Calculated properties

1. ZrPa4N5 in I4/m, No. 87: DFT (PBEsol) bulk modulus 242 GPa
2. RuCd2Cl6 in C2/m, No. 12: G0W0 from r²SCAN (with r²SCAN's spin-orbit coupling added) calculated lowest direct energy gap at the G0W0 level including spin–orbit interaction 3.34 eV, calculated offset of the smallest direct gap above the band gap in G0W0 with SOC 0.11 eV
3. Pd8Ba8O23 in P-1, No. 2, no spin: DFT (r2SCAN) crystallographic density Dx 6.42 g/cc, cohesive energy 4.59 eV per atom
4. LaLuO3 in Pnma: HSE06 (on a learned potential's structures, which DFT didn't relax again where its forces were small, with any size correction from that potential's own relaxations, and in HSE06's lattice) HSE06 3D percolation barrier for interstitial H migration 0.53 eV
5. TlHf2N3 in P21/m: DFT (r2SCAN) crystallographic density Dx 10.56 g/cc, cohesive energy 6.23 eV per atom
6. Al2LiTe4 in P-3m1, No. 164: r²SCAN+rVV10 E_f -0.55 eV per atom
7. GaAgTeSe in I2_12_12_1, No. 24: r²SCAN+rVV10 shallow-donor binding energy in the hydrogenic effective-mass approximation 9.6 meV, effective donor Bohr radius aD 65.4 Å, static dielectric constant for point-charge screening 11.4
8. Sn3Li in I-42d, No. 122: HSE06+D3 atomic volume 24.6 A^3/atom
9. Al9Ir3Y2 in Cmcm, No. 63: DFT (r2SCAN) G-modulus 91 GPa, modulus of elasticity 226 GPa
10. W5As4 in I4/m: DFT (PBEsol) G-modulus 98 GPa, modulus of elasticity 251 GPa
11. Mn3HgO7 in P-1, No. 2: r²SCAN+U E_f -1.57 eV per atom
12. PaThC2 in R-3m, No. 166: RPA on RPBE's orbitals, for r²SCAN+rVV10's lowest face E_surf (RPA) 1.49 J m⁻²
13. SrBa2H4Cl2 in I4/mmm, No. 139: DFT (r2SCAN) ε∞ (r2SCAN) 3.40
14. TiMn4N5 in I4/m, No. 87: DFT (r2SCAN) magnetic moment 0.00 μ_B/atom
15. HgRhSiO5H in Pnma, No. 62, (210)-oriented surface: DFT (PBEsol) (remark: may be polar) surface energy per unit area 0.96 J m⁻²
16. NbTi3LaN5 in Cmc2_1, No. 36, (130)-oriented surface: DFT (r2SCAN) surface energy per unit area 1.22 J m⁻²
17. AgK4AsSe in R3m, No. 160: r²SCAN+rVV10 E_f -0.72 eV per atom
18. Pb2SiO5 in C2/c, (100) surface: DFT (r2SCAN) surface energy per unit area 0.43 J m⁻²
19. Ga16Zn4HgGe3As24 in P2, No. 3, (012)-oriented surface: DFT (r2SCAN) surface energy per unit area 0.78 J m⁻²
20. Pb4Hf6B3 in P-3m1, No. 164: DFT (r2SCAN) crystallographic density Dx 12.20 g/cc, energy above the lowest-energy combination of other phases 73 meV per atom, cohesive energy 5.68 eV per atom, electronic DOS g(EF) 0.49 per eV per atom
21. Ga7Pd16Zr6 in Fm-3m, No. 225: DFT (r2SCAN) atomic volume 16.2 A^3/atom
22. RhFe2BO6 in Pna2_1, No. 33: r²SCAN+U bulk modulus 208 GPa
23. Mn7MoSb4 in P4mm, No. 99: DFT (r2SCAN) G-modulus 32 GPa, modulus of elasticity 82 GPa
24. MoHfC2 in P6_3/mmc, No. 194, (11-28)-oriented surface: DFT (r2SCAN) workfunction 3.69 eV